First-principles data

compound; system; method; remark; result
amorphous indium gallium zinc oxide with an atomic ratio of In:Ga:Zn = 1:4:1; O atom (of those within 4 Å) whose 1s level changes most at an O vacancy holding one H (charge +1); HSE06 on r²SCAN geometries; "such values missed their lab check; a learned potential made the glass; some sites include a lasting rearrangement of the glass"; "mean abs(C_Q) of ¹⁷O over 24 sites 5.03 MHz; minimum magnitude of the ¹⁷O quadrupolar coupling constant C_Q over 24 sites 2.48 MHz; unsigned ¹⁷O QCC (C_Q), max. over 24 sites 6.86 MHz; ¹⁷O NQCC (C_Q) magnitude scatter (1σ, N = 24 sites) 1.22 MHz; 3-site mean of the magnitude of C_Q = eQV_zz/h for O-17 bound to 2 Ga and 1 Zn 5.03 MHz; size of the quadrupole coupling C_Q of ¹⁷O, mean over the 9 sites where it's bonded to 3 Ga 5.90 MHz"
InGaZnO4 in a low-density amorphous state at 4.75 g/cm³; "hydroxyl's O at interstitial H (charge -1; with two electrons trapped on metals)"; DFT-r2SCAN; "such values missed their lab check; a learned potential made the glass; some sites may ionize in a larger cell; some sites aren't minima in HSE06; some sites include a lasting rearrangement of the glass; most sites are probably less stable than at charge +1"; "7-site mean of the magnitude of C_Q = eQV_zz/h for O-17 bound to 1 In and 1 Zn 6.24 MHz; 4-site mean of the magnitude of C_Q = eQV_zz/h for O-17 bound to 1 In and 2 Zn 6.39 MHz"
amorphous indium gallium zinc oxide with an atomic ratio of In:Ga:Zn = 1:1:2; O atom (of those within 4 Å) whose 1s level changes most at an O vacancy holding two H (charge 0); DFT-r2SCAN; "such values missed their lab check; a learned potential made the glass; some sites include a lasting rearrangement of the glass"; "mean abs(C_Q) of ¹⁷O over 8 sites 2.67 MHz; minimum magnitude of the ¹⁷O quadrupolar coupling constant C_Q over 8 sites 1.12 MHz; unsigned ¹⁷O QCC (C_Q), max. over 8 sites 5.32 MHz; ¹⁷O NQCC (C_Q) magnitude scatter (1σ, N = 8 sites) 1.44 MHz"
amorphous In-Ga oxide (In:Ga = 1:1); O atom (of those within 4 Å) whose 1s level changes most at an O vacancy (charge 0); DFT-r2SCAN; "such values missed their lab check; a learned potential made the glass; some sites may ionize in a larger cell; some sites aren't minima in HSE06; some sites include a lasting rearrangement of the glass"; "3-site mean of the magnitude of C_Q = eQV_zz/h for O-17 bound to 2 In and 2 Ga 3.19 MHz; size of the quadrupole coupling C_Q of ¹⁷O, mean over the 3 sites where it's bonded to 3 In 4.24 MHz; 3-site mean of the magnitude of C_Q = eQV_zz/h for O-17 bound to 3 In and 1 Ga 3.26 MHz; 5-site mean of the magnitude of C_Q = eQV_zz/h for O-17 bound to 1 In and 2 Ga 5.10 MHz"
amorphous Ga-Zn oxide (Ga:Zn = 2:1); O atom (of those within 4 Å) whose 1s level changes most at an O vacancy (charge +2); LAK on r²SCAN geometries; "such values missed their lab check; a learned potential made the glass; some sites include a lasting rearrangement of the glass"; "size of the quadrupole coupling C_Q of ¹⁷O, mean over the 9 sites where it's bonded to 3 Ga 5.73 MHz; 3-site mean of the magnitude of C_Q = eQV_zz/h for O-17 bound to 3 Ga and 1 Zn 3.55 MHz; 3-site mean of the magnitude of C_Q = eQV_zz/h for O-17 bound to 1 Ga and 3 Zn 4.01 MHz"
amorphous In-Ga-Zn oxide (In:Ga:Zn = 1:1:4); O atom (of those within 4 Å) whose 1s level changes most at an O vacancy holding one H (charge +1); LAK on r²SCAN geometries; "such values missed their lab check; a learned potential made the glass; some sites include a lasting rearrangement of the glass"; "mean abs(C_Q) of ¹⁷O over 18 sites 2.76 MHz; minimum magnitude of the ¹⁷O quadrupolar coupling constant C_Q over 18 sites 1.00 MHz; unsigned ¹⁷O QCC (C_Q), max. over 18 sites 5.19 MHz; ¹⁷O NQCC (C_Q) magnitude scatter (1σ, N = 18 sites) 1.13 MHz; 4-site mean of the magnitude of C_Q = eQV_zz/h for O-17 bound to 1 Ga and 3 Zn 2.83 MHz; 4-site mean of the magnitude of C_Q = eQV_zz/h for O-17 bound to 2 In and 2 Zn 2.50 MHz"
Ga2O3 with an amorphous structure; O atom (of those within 4 Å) whose 1s level changes most at an O vacancy holding one H (charge +1); LAK on r²SCAN geometries; "such values missed their lab check; a learned potential made the glass; some sites include a lasting rearrangement of the glass"; "mean abs(C_Q) of ¹⁷O over 24 sites 5.34 MHz; minimum magnitude of the ¹⁷O quadrupolar coupling constant C_Q over 24 sites 2.31 MHz; unsigned ¹⁷O QCC (C_Q), max. over 24 sites 7.01 MHz; ¹⁷O NQCC (C_Q) magnitude scatter (1σ, N = 24 sites) 1.00 MHz"
amorphous InGaO_x (In/Ga = 1/2); O atom (of those within 4 Å) whose 1s level changes most at interstitial H (charge -1); LAK on r²SCAN geometries; "such values missed their lab check; a learned potential made the glass; some sites include a lasting rearrangement of the glass; most sites probably have a lower form"; "4-site mean of the magnitude of C_Q = eQV_zz/h for O-17 bound to 2 In and 2 Ga 2.46 MHz; 13-site mean of the magnitude of C_Q = eQV_zz/h for O-17 bound to 1 In and 2 Ga 4.63 MHz"